{"compound": "AlIn3NP3", "space_group": "Cm", "method": "r²SCAN", "distance from phosphorus to the closest atom in its first coordination shell [angstrom]": 2.379, "maximum first-shell bond length around phosphorus [angstrom]": 2.574}